compound & symmetry & system & theory & remark & result \\
\hline
copper & Fm-3m & freestanding 3.03 nm thick membrane with (110) surface orientation, made, 24 monolayers & r²SCAN & not checked against measurements & E − E_bulk per atom at 0 K 0.084 eV/atom; effective surface energy γ_eff at 0 K (excess energy per nominal area) 1.79 J/m2 \\
Ir & Fm-3m & free-standing 0.43 nm diameter [100] nanowire, 4 atoms per repeat & RPBE on rescaled r²SCAN geometries & not checked against measurements & E − E_bulk per atom at 0 K 2.462 eV/atom; effective surface energy γ_eff at 0 K (excess energy per nominal area) 2.95 J/m2 \\
scandium trialuminide & Pm-3m & freestanding 2.36 nm thick membrane with (111) surface orientation, made, 10 monolayers & r²SCAN & not checked against measurements & E − E_bulk per atom at 0 K 0.122 eV/atom; effective surface energy γ_eff at 0 K (excess energy per nominal area) 1.35 J/m2 \\
RhSi & P213 & free-standing 1.15 nm diameter [100] nanowire, 38 atoms per repeat, as Rh19Si19 & RPBE on rescaled r²SCAN geometries & not checked against measurements & E − E_bulk per atom at 0 K 0.408 eV/atom; effective surface energy γ_eff at 0 K (excess energy per nominal area) 1.43 J/m2 \\
TaN & P-6m2 & free-standing 2.16 nm thick (0001) film, 15 atomic layers, both faces Ta-terminated & PBEsol on rescaled r²SCAN geometries & not checked against measurements & energy ΔE above the bulk crystal at T = 0 K with Ta metal as the reservoir for atoms in excess of stoichiometry 0.210 eV/atom; E_excess/A_nominal at 0 K (surplus atoms vs. metallic Ta) 3.41 J/m2 \\
AlPt & P2_13 & isolated [100] nanowire with a diameter of 0.55 nm, made, Al4Pt4 per period, 8 atoms in total & r²SCAN & not checked against measurements; partly reconstructed from the ideal cut & E − E_bulk per atom at 0 K 1.138 eV/atom; effective surface energy γ_eff at 0 K (excess energy per nominal area) 1.73 J/m2 \\
cobalt monosilicide & P2_13 & freestanding 0.44 nm thick membrane with (100) surface orientation, made, 8 atomic layers, both surfaces Co/Si-terminated and cleaved 0.87 Å above the next Co/Si layer & PBEsol on rescaled r²SCAN geometries & not checked against measurements; the relaxation wasn't fully converged & E − E_bulk per atom at 0 K 0.671 eV/atom; effective surface energy γ_eff at 0 K (excess energy per nominal area) 2.23 J/m2 \\
tungsten & Im-3m & freestanding 1.35 nm thick membrane with (110) surface orientation, made, 6 monolayers & PBEsol on rescaled r²SCAN geometries & not checked against measurements & E − E_bulk per atom at 0 K 0.522 eV/atom; effective surface energy γ_eff at 0 K (excess energy per nominal area) 3.56 J/m2 \\
Nb & Im-3m & free-standing 2.97 nm thick (111) film, 31 atomic layers & PBEsol on rescaled r²SCAN geometries & not checked against measurements & E − E_bulk per atom at 0 K 0.196 eV/atom; effective surface energy γ_eff at 0 K (excess energy per nominal area) 2.61 J/m2 \\
rhodium & Fm-3m & freestanding 1.35 nm thick membrane with (110) surface orientation, made, 10 monolayers & RPBE on rescaled r²SCAN geometries & not checked against measurements & E − E_bulk per atom at 0 K 0.278 eV/atom; effective surface energy γ_eff at 0 K (excess energy per nominal area) 2.12 J/m2 \\
niobium arsenide & I4_1md & isolated [110] nanowire with a diameter of 0.8 nm, made, Nb7As7 per period, 14 atoms in total & r²SCAN & not checked against measurements; partly reconstructed from the ideal cut & E − E_bulk per atom at 0 K 0.776 eV/atom; effective surface energy γ_eff at 0 K (excess energy per nominal area) 1.41 J/m2 \\
CuAl2 & I4/mcm & free-standing 0.8 nm diameter [110] nanowire, 30 atoms per repeat, as Al20Cu10 & r²SCAN & not checked against measurements & E − E_bulk per atom at 0 K 0.639 eV/atom; effective surface energy γ_eff at 0 K (excess energy per nominal area) 1.43 J/m2 \\
ruthenium aluminide & Pm-3m & freestanding 1.81 nm thick membrane with (111) surface orientation, made, 21 atomic planes, top and bottom surfaces terminated by aluminum & r²SCAN & not checked against measurements & energy ΔE above the bulk crystal at T = 0 K with Al metal as the reservoir for atoms in excess of stoichiometry 0.183 eV/atom; E_excess/A_nominal at 0 K (surplus atoms vs. metallic Al) 1.99 J/m2 \\
molybdenum phosphide & P-6m2 & freestanding 3.98 nm thick membrane with (0001) surface orientation, made, 25 atomic planes, top and bottom surfaces terminated by molybdenum & RPBE on rescaled r²SCAN geometries & not checked against measurements & energy ΔE above the bulk crystal at T = 0 K with Mo metal as the reservoir for atoms in excess of stoichiometry 0.134 eV/atom; E_excess/A_nominal at 0 K (surplus atoms vs. metallic Mo) 2.92 J/m2 \\
cobalt disilicide & Fm-3m & freestanding 1.13 nm thick membrane with (110) surface orientation, made, 6 monolayers & PBEsol on rescaled r²SCAN geometries & not checked against measurements & E − E_bulk per atom at 0 K 0.273 eV/atom; effective surface energy γ_eff at 0 K (excess energy per nominal area) 1.97 J/m2 \\
rhodium aluminide & Pm-3m & isolated [100] nanowire with a diameter of 1.84 nm, made, Al30Rh30 per period, 60 atoms in total & RPBE on rescaled r²SCAN geometries & not checked against measurements & E − E_bulk per atom at 0 K 0.352 eV/atom; effective surface energy γ_eff at 0 K (excess energy per nominal area) 1.91 J/m2 \\
Ru2Si & Pnma & isolated [010] nanowire with a diameter of 0.45 nm, made, Ru3Si2 per period, 5 atoms in total & PBEsol on rescaled r²SCAN geometries & not checked against measurements & E − E_bulk per atom (0 K, μ of excess atoms set to that of diamond-cubic Si) 1.993 eV/atom; surface energy per nominal area at 0 K (excess atoms referenced to diamond-cubic Si) 2.81 J/m2 \\
Co & Fm-3m & free-standing 0.4 nm thick (111) film, 2 atomic layers & r²SCAN on rescaled PBEsol geometries & not checked against measurements & E − E_bulk per atom at 0 K 0.759 eV/atom; effective surface energy γ_eff at 0 K (excess energy per nominal area) 2.28 J/m2 \\
silver & Fm-3m & freestanding 3.05 nm thick membrane with (110) surface orientation, made, 21 monolayers & RPBE on rescaled r²SCAN geometries & not checked against measurements & E − E_bulk per atom at 0 K 0.049 eV/atom; effective surface energy γ_eff at 0 K (excess energy per nominal area) 0.65 J/m2 \\
molybdenum & Im-3m & freestanding 1.78 nm thick membrane with (110) surface orientation, made, 8 monolayers & r²SCAN & not checked against measurements & E − E_bulk per atom at 0 K 0.334 eV/atom; effective surface energy γ_eff at 0 K (excess energy per nominal area) 3.04 J/m2 \\
nickel disilicide & Fm-3m & freestanding 2.87 nm thick membrane with (100) surface orientation, made, 21 atomic planes, top and bottom surfaces terminated by silicon & PBEsol on rescaled r²SCAN geometries & not checked against measurements & E − E_bulk per atom (0 K, μ of excess atoms set to that of diamond-cubic Si) 0.084 eV/atom; surface energy per nominal area at 0 K (excess atoms referenced to diamond-cubic Si) 1.49 J/m2 \\
Ta & Im-3m & free-standing 1.82 nm thick (100) film, 11 atomic layers & RPBE on rescaled r²SCAN geometries & not checked against measurements & E − E_bulk per atom at 0 K 0.295 eV/atom; effective surface energy γ_eff at 0 K (excess energy per nominal area) 2.33 J/m2 \\
tungsten disilicide & I4/mmm & isolated [001] nanowire with a diameter of 0.44 nm, made, W3Si6 per period, 9 atoms in total & PBEsol on rescaled r²SCAN geometries & not checked against measurements; partly reconstructed from the ideal cut & E − E_bulk per atom at 0 K 1.957 eV/atom; effective surface energy γ_eff at 0 K (excess energy per nominal area) 2.60 J/m2 \\
aluminum & Fm-3m & isolated [110] nanowire with a diameter of 0.66 nm, made, 6 atoms in one repeat length & RPBE on rescaled r²SCAN geometries & not checked against measurements & E − E_bulk per atom at 0 K 0.575 eV/atom; effective surface energy γ_eff at 0 K (excess energy per nominal area) 0.92 J/m2 \\
RuSi & Pm-3m & free-standing 0.43 nm diameter [111] nanowire, 6 atoms per repeat, as Ru3Si3 & PBEsol on rescaled r²SCAN geometries & not checked against measurements & E − E_bulk per atom at 0 K 1.887 eV/atom; effective surface energy γ_eff at 0 K (excess energy per nominal area) 2.65 J/m2 \\
nickel monosilicide & Pnma & freestanding 1.79 nm thick membrane with (100) surface orientation, made, 28 atomic layers, Si termination top and bottom, bulk-truncated d12(Si–Ni) = 0.87 Å & r²SCAN & not checked against measurements & E − E_bulk per atom at 0 K 0.195 eV/atom; effective surface energy γ_eff at 0 K (excess energy per nominal area) 2.35 J/m2 \\
dimolybdenum nitride & I4_1/amd & isolated [100] nanowire with a diameter of 0.57 nm, made, Mo6N3 per period, 9 atoms in total & PBEsol on rescaled r²SCAN geometries & not checked against measurements; partly reconstructed from the ideal cut & E − E_bulk per atom at 0 K 1.314 eV/atom; effective surface energy γ_eff at 0 K (excess energy per nominal area) 2.53 J/m2 \\
nickel monoaluminide & Pm-3m & freestanding 1.29 nm thick membrane with (100) surface orientation, made, 9 atomic planes, top and bottom surfaces terminated by aluminum & RPBE on rescaled r²SCAN geometries & not checked against measurements & energy ΔE above the bulk crystal at T = 0 K with Al metal as the reservoir for atoms in excess of stoichiometry 0.151 eV/atom; E_excess/A_nominal at 0 K (surplus atoms vs. metallic Al) 1.28 J/m2 \\
Pt & Fm-3m & free-standing 2.26 nm thick (111) film, 10 atomic layers & PBEsol & not checked against measurements & E − E_bulk per atom at 0 K 0.153 eV/atom; effective surface energy γ_eff at 0 K (excess energy per nominal area) 1.84 J/m2 \\
titanium disilicide & Fddd & freestanding 1.85 nm thick membrane with (010) surface orientation, made, a < b < c, 27 atomic layers thick, both surfaces Si-terminated, cut 0.72 Å above the next Ti plane & r²SCAN & not checked against measurements & E − E_bulk per atom at 0 K 0.180 eV/atom; effective surface energy γ_eff at 0 K (excess energy per nominal area) 1.91 J/m2 \\
platinum silicide & Pnma & isolated [010] nanowire with a diameter of 1.03 nm, made, Pt10Si10 per period, 20 atoms in total & RPBE on rescaled r²SCAN geometries & not checked against measurements & E − E_bulk per atom at 0 K 0.510 eV/atom; effective surface energy γ_eff at 0 K (excess energy per nominal area) 1.37 J/m2 \\
ruthenium & P6_3/mmc & freestanding 1.41 nm thick membrane with (10-10) surface orientation, made, 12 atomic layers, Ru termination top and bottom, bulk-truncated d12 = 0.78 Å & RPBE on rescaled r²SCAN geometries & not checked against measurements & E − E_bulk per atom at 0 K 0.337 eV/atom; effective surface energy γ_eff at 0 K (excess energy per nominal area) 2.75 J/m2 \\